Q: What does DFT-HSE06 give for a sheet of ZnMoF6?
A: The ionization potential (IP) is 7.81 eV.

Q: What does DFT-PBEsol give for a (112̄0)-oriented Y₃C₂ surface (space group P3̄m1, no. 164) (7.2-Å-thick slab)?
A: The ionization potential (IP) is 2.43 eV.

Task: estimate the DFT (LDA) result for the (100) surface of Ag2AlBO4 (space group I-4) (9.6 Å film).
Answer: ionization potential (IP) 5.77 eV

Q: What does DFT (LDA) give for a (100)-oriented CuBiS₂ surface (space group Fdd2, no. 43) (7.6-Å-thick slab)?
A: The ionization potential (IP) is 4.49 eV.

Task: estimate the DFT-r2SCAN result for the (100) surface of La2NBi (space group P4/nmm) (4.8 Å film).
Answer: ionization potential (IP) 3.23 eV

Q: What does r2SCAN+rVV10 give for a free-standing 2D crystal of SnHfSe₃ (space group P2₁/m, no. 11) (2-layer slab)?
A: The ionization potential (IP) is 5.07 eV.

Q: What does r2SCAN+rVV10 give for the (001) surface of Ni2PtF8 (space group C2/m) (12.5 Å film) (remark: not the ground state)?
A: The ionization potential (IP) is 7.37 eV.

Q: What does DFT-r2SCAN give for the (100) surface of RbNa2NiO2 (space group I4/mmm) (4.6 Å film)?
A: The ionization potential (IP) is 1.71 eV.

Q: What does GAM give for a (112̄0)-oriented InGaF₆ surface (space group R3̄, no. 148) (7.8-Å-thick slab)?
A: The ionization potential (IP) is 9.56 eV.

Q: What does HISS give for a (001)-oriented Pb₃S₂Se surface (space group Immm, no. 71) (12.7-Å-thick slab)?
A: The ionization potential (IP) is 5.01 eV.

Q: What does DFT-HSE06 give for a (100)-oriented In₂PAs surface (space group Pca2₁, no. 29) (7.3-Å-thick slab)?
A: The ionization potential (IP) is 5.64 eV.

Task: estimate the DFT (LDA) result for a (112̄0)-oriented Cs₂SiH₆ surface (space group P3̄m1, no. 164) (11.5-Å-thick slab).
Answer: ionization potential (IP) 3.81 eV

Task: estimate the mTASK result for a (110)-oriented rutile magnesium difluoride surface (space group P4₂/mnm, no. 136) (16.4-Å-thick slab).
Answer: ionization potential (IP) 9.20 eV

Q: What does DFT-r2SCAN give for a (100)-oriented Ga₅P₃As₂ surface (space group Imm2, no. 44) (5.9-Å-thick slab)?
A: The ionization potential (IP) is 5.49 eV.

Q: What does DFT-PBEsol give for the (11-20) surface of NaIBr2 (space group P63/mmc) (4.6 Å film)?
A: The ionization potential (IP) is 6.45 eV.

Q: What does DFT-r2SCAN give for a (110)-oriented Ag₂SnTe₃ surface (space group Cmc2₁, no. 36) (6.7-Å-thick slab)?
A: The ionization potential (IP) is 5.28 eV.